First-principles data

r2SCAN+rVV10 predicts that the orthorhombic Mo2C(101)/hexagonal Ti(10-10) interface has a work of separation W_sep of 5.63 J m⁻², a shortest interfacial contact distance of 2.04 Å and a contact potential difference V_CPD of 0.467 eV.
r2SCAN+rVV10 predicts that Fm-3m NbN(100) on Fm-3m CaS(100) (remark: this method failed a lab check: work of separation) has a work of separation W_sep of 0.815 J m⁻².
r2SCAN+rVV10 predicts that the tetragonal Ni2B(101)/cubic Si(110) interface (remark: this method failed a lab check: work of separation) has a work of separation W_sep of 3.79 J m⁻².
r2SCAN+rVV10 gives the cubic ScAl3(100)/cubic BN(100) interface, lattice match 2 (remark: this method failed a lab check: work of separation) a work of separation W_sep of 3.43 J m⁻².